First-principles data

gas-phase dissociation HfCl4(SMe2) → HfCl4 + Me2S; ωB97M-V//ωB97X-D3(BJ) (remark: not checked against measurements); bond dissociation energy at 0 K 0.78 eV
SiHCl on the (0001) surface of ruthenium; rev-vdW-DF2 (remark: some starts fell apart, so it may be short-lived); shortest bond from adsorbate Si to surface Ru 2.37 Å; shortest bond from adsorbate H to surface Ru 1.68 Å; Si-H bond length within the adsorbate 1.89 Å; Si-Cl bond length within the adsorbate 2.06 Å
α-quartz O2Si, H_i–Mg_Si, net spin 0 μB at charge +1 and 1 μB at charge 0, in a metastable form at charge 0; DD-r2SCAN (remark: it has rearranged away from the named sites; a lower electronic state was found; such values missed their lab check); vertical emission energy if radiative (electron capture at charge +1) 1.91 eV; vertical photoionization energy (hole release from charge +1) 8.67 eV
bare (110)-oriented tungsten surface, surface W atom (bonded to H and 10 W; level with the adsorbate-free surface's top heavy atom; one of 3 alike) beside reacted H2 (split into 2 × H (on W)), coverage 0.88 per nm²; r2SCAN+rVV10 (remark: other products may be lower); bond length W-H 2.05 Å; shortest bond length W-W 2.69 Å; longest bond length W-W 3.16 Å
gas-phase electron-impact dissociative ionization C2HF + e⁻ → H⁺ + C2F + 2e⁻, parent molecule: fluoroacetylene; PBE0-D3(BJ)//ωB97X-D3(BJ); thermochemical threshold energy at 0 K 19.24 eV
gas-phase ion-pair formation e⁻ + 2-C4F8 → CF3CFCF⁺ (rearranged) + CF3⁻ + e⁻, parent molecule: (E)-octafluoro-2-butene; ωB97M-V//ωB97X-D3(BJ) (remark: not checked against measurements); thermochemical threshold energy at 0 K 9.97 eV
amorphous InZnO_x (In/Zn = 2/1), In atom (neighbours O at 2.01, 2.11, 2.13 and 2.22 Å; nearest metal In at 3.15 Å; 2.02 Å from the defect) at an O vacancy (charge +1; the missing O was bonded to 2 In and 1 Zn; nearest metals Zn at 2.0 Å, In at 2.0 Å, In at 2.0 Å, In at 3.6 Å and Zn at 3.6 Å); LAK on r2SCAN geometries (remark: a learned potential made the glass; the structure isn't a minimum in HSE06; it may ionize in a larger cell; this form is never the stable one in HSE06); net s spin on the atom (in its PAW sphere) 0.003 electrons; net p spin on the atom (in its PAW sphere) 0.007 electrons; net d spin on the atom (in its PAW sphere) 0.007 electrons
amorphous InZnO_x (In/Zn = 1/1), O atom (neighbours Zn at 2.01 Å (which has 4 O), In at 2.12 Å (5 O), In at 2.24 Å (5 O)), defect-free, quenched sample 1, 1 eV broadening, energy scale calibrated to ZnO's measured peak; LAK with a full core hole on r2SCAN geometries (remark: not checked against measurements; a learned potential made the glass); peak cross-section of the O K-edge absorption (1st of 2 peaks) 1.01 Mb; peak cross-section of the O K-edge absorption (2nd of 2 peaks) 0.59 Mb
Rh [Fm-3m], Mn on Rh's site at the coherent twin boundary on (111); r2SCAN meta-GGA; magnetic moment of Mn (on the site nearest the fault plane) 3.66 μB; magnetic moment of Mn (far from the fault) 3.63 μB
2,4-pentanedione (enol form) adsorbed on the bare (10-10) surface of AlN, coverage 1.08 per nm², reacted: split into C5H7O2 (on Al and N) and H (on N), 1 O-H bond opened; HSE06-D3//r2SCAN+rVV10 (remark: not checked against measurements; other products may be lower); reactive adsorption energy from the gas (negative if exothermic) -5.21 eV
clean α-Al2O3(0001), surface Al atom (bonded to 3 O, and to N of the adsorbate; 0.3 Å above the adsorbate-free surface's top heavy atom; one of 2 alike) beside intact adsorbed SiMe2(NMe2)2, coverage 0.73 per nm²; r2SCAN ΔSCF on r2SCAN+rVV10 geometries (remark: its lab check passed, but had no case like this; its calibration, in a metal, may not carry over; at best metastable, as a reacted form is lower); core-level Al 2p3/2 binding energy (from the vacuum level of the adsorbate-free surface, calibrated to one measured line) 78.29 eV
aqueous conversion of [FeCl2(OH)(H2O)]⁻ (distorted tetrahedral, quintet) to [FeCl2(OH)(H2O)2]⁻ (trigonal bipyramidal, quintet), balanced by liquid water; ωB97M-V/SMD//B3LYP-D4 with no outer waters (remark: not checked against measurements); standard Gibbs energy change at 25 °C 1.2 kJ/mol
amorphous InGaZnO4, O atom (neighbours Ga at 1.83 Å (which has 4 O), Zn at 2.02 Å (5 O), In at 2.06 Å (5 O)), defect-free, quenched sample 5; r2SCAN meta-GGA (remark: not checked against measurements; a learned potential made the glass); initial-state O 1s binding-energy shift (relative to its element's mean in the defect-free film) -0.43 eV
Ru-Al compound RuAl [No. 221], V substituting for Ru at the (110) antiphase boundary, with a shift of 1/2[1-11], after sliding sideways from the ideal structure; PBEsol on r2SCAN geometries (remark: not checked against measurements; the reference site may not be converged; the guest's magnetic state differs between sites; this method finds another magnetic state); segregation energy (on the site nearest the fault plane, negative if bound) -0.262 eV
beta-N4Si3, C_Si–B_Si, charge 0, spin 1/2, about C1 symmetry, nucleus: C with 3 N at 1.34 to 1.44 Å, part of the defect, 2.57 Å from the atom with the most spin; DD-PBE0 on HSE06 geometries; isotropic ¹³C hyperfine coupling a 0.22 MHz; axial ¹³C hyperfine coupling b (A∥ = a + 2b) 0.86 MHz; net spin on the atom (in its Voronoi cell) -0.001 electrons
SiC [P63mc], cleavage through a sheet of interstitial H in the (0001) plane, 4H polytype, 24.4 H per nm² or 2 per primitive cell of the plane, neutral cell, cut between atomic planes 1.89 Å apart, with Si outermost on one side and C on the other, with H on the relaxed surface after cleaving, on the side cut with C outermost; r2SCAN meta-GGA; Bader charge of H 0.01 e; shortest H-C distance 1.101 Å; height of H above the outermost host atom 1.10 Å